Compound; Space group; System; Method; Remark; Result; observed
Li3As; P63/mmc; -; HSE06; -; "computed least direct gap 2.51 eV; computed band gap with spin-orbit coupling 1.08 eV"; -
orthorhombic Cd₂ZnSe₂S; Cmc2₁, No. 36; point defect Mgᵢ; r2SCAN+rVV10; -; change of the cell's net moment with one Mg atom added 0.00 μB; -
monoclinic CaAl₂O₄ (monocalcium aluminate); P2₁/m, No. 11; -; r2SCAN, of the electrons alone, at long wavelengths; -; "birefringence 0.020; refractive index 1.756"; CaAl2O4 (P21/c): size of the birefringence = 0.02 (single crystal, at 589 nm), refractive index = 1.643 (at 589 nm)
hexagonal Y₃CuSiS₇ (101̄0) surface; P6₃, No. 173; -; r²SCAN; -; surface energy 0.67 J/m²; -
trigonal CaMg₂N₂ (calcium magnesium nitride); P3̄m1, No. 164; -; G0W0@r2SCAN; -; "computed least direct gap by G0W0 with spin-orbit coupling 3.82 eV; computed excess of the least direct gap over the band gap by G0W0 with spin-orbit coupling 0.00 eV"; -
Sc3MgIr4; Im-3m; -; r²SCAN; -; volume 16.1 Å³ per atom; -
monoclinic Mn₃Cu; C2/m, No. 12; -; r²SCAN; -; "density 6.88 g/cm³; energy above competing phases 55 meV/atom; cohesive energy 3.43 eV/atom; states at Fermi level 0.33 per eV per atom"; -
rhombohedral Ge₃As₂Se₆; R3̄m, No. 166; -; vdW-DF3-opt2; -; formation energy -0.19 eV per atom; -
orthorhombic Y₆Co₂Ga; Immm, No. 71; -; r²SCAN; -; formation energy -0.22 eV per atom; -
tetragonal Ba₂SeO₅; I4mm, No. 107; -; r2SCAN+rVV10; -; net magnetic moment 0.00 μB per atom; -
Heusler Ni₂ZrGa (111) surface; -; non-spin-polarized; r²SCAN; -; surface energy 1.95 J/m²; -
Sr2Ge3; Cmcm; -; r²SCAN; -; net magnetic moment 0.00 μB per atom; -
SrI2-type calcium chloride; -; -; r²SCAN; -; net magnetic moment 0.00 μB per atom; -
hexagonal BaSn₃O₄; P6̄2c, No. 190; -; r2SCAN, Reuss's bound at 300 K; -; Reuss bulk modulus at 300 K by r2SCAN 34.5 GPa; -
trigonal K₂SO₃ (potassium sulfite); P3̄m1, No. 164; -; r²SCAN; -; electronic permittivity by r2SCAN 2.40; -
TaV; Cmmm; -; r²SCAN; 57% if the elements aren't told apart; share of the equilibrium shape on its main form of face 34 %; -
WZ indium phosphide; -; -; r²SCAN; -; electronic permittivity by r2SCAN 9.27; InP (cubic, F-43m): electronic permittivity = 9.6
monoclinic Ag₄HgSi₂S₇; Cc, No. 9; -; r²SCAN; -; formation energy -0.44 eV per atom; -
hexagonal TbNb₆Sn₆; P6/mmm, No. 191; -; r²SCAN; -; formation energy -0.36 eV per atom; -
rhombohedral Ta₈Sn (011̄2) surface; R3̄, No. 148; -; r²SCAN; -; surface energy 2.45 J/m²; -
orthorhombic KPdSn₂; Cmcm, No. 63; point defect V(Sn)⁰; r²SCAN; -; change of the net moment by a vacancy 0.00 μB; -
trigonal BaMgO₂; P3₁21, No. 152; point defect Niᵢ; r2SCAN, against HSE06's band edges; -; "defect's donor level, below the conduction-band bottom 1.75 eV; defect's deepest level, from the nearer band edge 1.92 eV"; -
tetragonal Y₂Ti₂O₅S₂ (YTOS); I4/mmm, No. 139; (001)-oriented surface; r²SCAN; -; semilocal ionisation energy 6.53 eV; -
monoclinic LiLa₂TaO₆; P2₁/c, No. 14; -; HSEsol; -; computed band gap 5.61 eV; -